r²SCAN gives Mg_{Hf}–Nb_{Hf} in monoclinic HfO2 (space group P21/c) (q = -1) (remark: such values missed their lab check, which had only other elements) a Hf 4f XPS binding energy shift from the pristine host (initial-state approximation, one atom 3.2 Å away from the defect center) of -0.16 eV, a Hf 4f XPS binding energy shift from the pristine host (initial-state approximation, one atom 3.6 Å away from the defect center) of -0.32 eV, an initial-state ΔEB(Hf 4f), defective minus perfect crystal, for a single atom 4.4 Å from the defect centre (lower signed value of 2 site types there) of -0.37 eV and an initial-state chemical shift of the hafnium 4f binding energy, referenced to the perfect lattice, for the atom with the higher value of 2 distinct kinds lying 4.4 Å from the centre of the defect of -0.26 eV.